monoclinic Mg8CoGa2 [C2/m, #12] | r2SCAN | mean Bader basin volume V_Bader of Mg: 8.4 Å3 | mean Bader basin volume V_Bader of Co: 54.5 Å3 | mean Bader basin volume V_Bader of Ga: 47.3 Å3
orthorhombic Sr2CaN [Immm, #71] | r2SCAN+rVV10 | mean Bader basin volume V_Bader of Sr: 29.9 Å3 | mean Bader basin volume V_Bader of Ca: 45.5 Å3 | mean Bader basin volume V_Bader of N: 23.5 Å3
Hf2ZrPt2 [P4/mbm] | r2SCAN | mean Bader basin volume V_Bader of Hf: 14.2 Å3 | mean Bader basin volume V_Bader of Zr: 18.3 Å3 | mean Bader basin volume V_Bader of Pt: 25.5 Å3
rhombohedral Ca5Mn8O13 [R3m, #160] | r2SCAN+U | mean Bader basin volume V_Bader of Ca: 11.0 Å3 | mean Bader basin volume V_Bader of Mn: 10.0 Å3 | mean Bader basin volume V_Bader of O: 13.5 Å3
Pb(SeH)Br [C2/m] | r2SCAN+rVV10 | mean Bader basin volume V_Bader of Pb: 26.4 Å3 | mean Bader basin volume V_Bader of H: 6.6 Å3 | mean Bader basin volume V_Bader of Se: 32.6 Å3 | mean Bader basin volume V_Bader of Br: 35.6 Å3
rhombohedral Lu6SeO12 [R-3, #148] | r2SCAN | mean Bader basin volume V_Bader of Lu: 11.8 Å3 | mean Bader basin volume V_Bader of Se: 6.8 Å3 | mean Bader basin volume V_Bader of O: 13.2 Å3
rhombohedral LaNi3 [R-3m, #166] | r2SCAN | mean Bader basin volume V_Bader of La: 19.3 Å3 | mean Bader basin volume V_Bader of Ni: 13.6 Å3
monoclinic La2CuTiO6 [P21/c, #14] | r2SCAN+U | mean Bader basin volume V_Bader of La: 17.5 Å3 | mean Bader basin volume V_Bader of Cu: 8.7 Å3 | mean Bader basin volume V_Bader of Ti: 6.6 Å3 | mean Bader basin volume V_Bader of O: 12.2 Å3
orthorhombic Sr4Nb2O9 [Immm, #71] | r2SCAN | mean Bader basin volume V_Bader of Sr: 17.7 Å3 | mean Bader basin volume V_Bader of Nb: 9.0 Å3 | mean Bader basin volume V_Bader of O: 15.3 Å3
trigonal KCaMoF6 [P-31c, #163] | r2SCAN+U | mean Bader basin volume V_Bader of K: 20.6 Å3 | mean Bader basin volume V_Bader of Ca: 12.2 Å3 | mean Bader basin volume V_Bader of Mo: 13.3 Å3 | mean Bader basin volume V_Bader of F: 17.9 Å3
tetragonal La2ZrIr4Ga3 [P-4m2, #115] | r2SCAN | mean Bader basin volume V_Bader of La: 21.0 Å3 | mean Bader basin volume V_Bader of Zr: 14.5 Å3 | mean Bader basin volume V_Bader of Ir: 24.6 Å3 | mean Bader basin volume V_Bader of Ga: 14.2 Å3
SrRhIrB2 [I-4m2] | r2SCAN | mean Bader basin volume V_Bader of Sr: 18.6 Å3 | mean Bader basin volume V_Bader of Rh: 17.6 Å3 | mean Bader basin volume V_Bader of Ir: 20.5 Å3 | mean Bader basin volume V_Bader of B: 12.1 Å3